* elementary step cyclo[C(CHCH)CHCHCHCH]* → cyclo[C(CHC)CHCHCHCH]* + H* on the Al/Ru-terminated RuAl(110) surface: harmonic transition-state theory on optB88-vdW//rev-vdW-DF2 (remark: the same calculation in rev-vdW-DF2 missed its lab check on barriers) decadic logarithm of the forward rate coefficient in s⁻¹ at 200 °C 7.1, decadic logarithm of the forward rate coefficient in s⁻¹ at 300 °C 8.2, decadic logarithm of the forward rate coefficient in s⁻¹ at 400 °C 9.0, 300 °C reverse rate constant per site at unit coverages, log10(k/s⁻¹) 6.7
* O vacancy near the interface of a HfO2 and SiO2 bilayer on Si(001), HfO2 outermost, within amorphous SiO2, 0.8 Å from interface 3 (second SiO2/HfO2 boundary), site bound to 2 Hf + 1 Si: DFT-HSE06 (remark: one site in one model; a metastable level; not converged with the cell's size; this method missed its lab check) thermodynamic transition level ε(+2/+1) relative to the Si valence band maximum 0.51 eV, (+2/+1) charge transition level below the CBM of Si 0.62 eV, Fermi level above the amorphous HfO2 VBM at which charge states +2 and +1 have equal formation energy 3.72 eV, energy from the +2/+1 transition level up to the amorphous HfO2 CBM 1.83 eV, Fermi level above the amorphous SiO2 VBM at which charge states +2 and +1 have equal formation energy 4.35 eV, energy from the +2/+1 transition level up to the amorphous SiO2 CBM 3.12 eV
* second transition state in the aqueous cleavage of the Si-N bond of Si(OSiH3)2(NH2)-NHSiH3 (a cluster model of silicon oxynitride) by H2PO4⁻, 3 further explicit waters, etchant at 1 mol/L, associative path; at this point: H transfer: ωB97M-V/SMD//B3LYP-D4 Wiberg bond index of the Si–N bond to the leaving group 0.55, intrinsic atomic orbital partial charge on the central silicon atom 1.83 e, q_IAO(leaving N) -1.08 e
* Ti5Si3 (No. 193), bromine in an interstitial position, Br at its preferred site, with 6 Ti in its coordination shell: DFT-r2SCAN d_min(Br-Ti) 2.46 Å, Br offset from the nearest ideal Ti position 2.26 Å